{"formula": "H2O2/NH3(aq) oxidation of SiF3-H (Si-H bond)", "case": "3 additional explicit water molecules, 1 M preassociated etchant, stepwise oxidation", "xc": "ωB97M-V/SMD//B3LYP-D4", "remark": "this method missed its lab check", "first-intermediate (adduct) electronic energy relative to the free reactants [kJ mol⁻¹]": -87.0, "ΔE_el(TS2, Si–O formation) vs. separated reactants [kJ mol⁻¹]": -68.8, "electronic energy change on forming the second intermediate (an adduct) from the isolated reactants [kJ mol⁻¹]": -83.7, "E_el(product complex) − E_el(separated reactants) [kJ mol⁻¹]": -559.5}
{"formula": "Ta-N bond breaking by aqueous H3PO4 etchant on surface-oxidized Ta nitride (surface cluster model TaO(OH)2-NHTaO(OH)2)", "case": "3 additional explicit water molecules, 1 M etchant, pathway in which the metal first binds the incoming group", "xc": "ωB97M-V/SMD//B3LYP-D4", "remark": "this method missed its lab check; includes the metal's uptake of water; the metal may hold too few waters; forms with a further bridge, which can be much lower, were left out", "electronic energy of intermediate I1 (bond retained, non-aqua ligand newly attached to the metal) measured from the separated-reactant limit [kJ mol⁻¹]": -232.0, "ΔE_el(TS2, Ta–O formation) vs. separated reactants [kJ mol⁻¹]": -209.0, "electronic energy, with respect to the isolated reactants, of the second intermediate with the bond unbroken and a new group other than H2O bound to the metal centre [kJ mol⁻¹]": -242.5, "E_el(product complex) − E_el(separated reactants) [kJ mol⁻¹]": -272.4}